Simulation summary

AlGe2TaO6 (space group Fm-3m), at 5 GPa
functional: r2SCAN+rVV10
average electron effective mass: 0.28 m₀

Pb2LaVO6 (space group Pmm2)
functional: DFT (PBEsol)
remark: doubtful
average electron effective mass: 1.58 m₀